Simulation summary

When Mg2CdHgZn2Te6 in C2 is calculated with WC (remark: doubtful: it includes the strain energy of another functional's geometry), the energy of mixing from MgHgZnTe3 and MgCdZnTe3 in the Imm2 structure is 0.213 meV/atom.